First-principles data

formula	system	functional	remark	result
Si	Zn–As defect pair (Zn_{Si}–As_{Si}), charge +1, spin 1, about C3v symmetry, nucleus: Si with 4 Si at 2.36 to 2.37 Å, 5.94 Å from the atom with the most spin, mean of 6 alike	DFT-HSE06	the ground state is unsure; probably depends on the cell's size	net unpaired spin inside the atomic Voronoi polyhedron 0.032 electrons; PAW-sphere s spin population of the atom 0.001 electrons; p-projected spin magnetization within the atom's PAW sphere 0.014 electrons; d-projected spin magnetization within the atom's PAW sphere 0.001 electrons
4H-SiC	C interstitial (C_{i}), 4H polytype, charge 0, spin 1, about Cs symmetry, nucleus: Si with 4 C at 1.78 to 1.88 Å, 1.78 Å from the atom with the most spin, mean of 2 alike	r²SCAN on HSE06 geometries	-	net unpaired spin inside the atomic Voronoi polyhedron 0.046 electrons
monoclinic HfO2	Si–N defect pair (Si_{Hf}–N_{O}), charge +2, spin 1/2, on the O site with 3 Hf at a mean 2.08 Å, about C1 symmetry, nucleus: Hf with 6 O at 2.04 to 2.24 Å and 1 N at 2.22 Å, 2.22 Å from the atom with the most spin	DFT-HSE06	-	net unpaired spin inside the atomic Voronoi polyhedron -0.008 electrons; p-projected spin magnetization within the atom's PAW sphere -0.001 electrons; d-projected spin magnetization within the atom's PAW sphere -0.009 electrons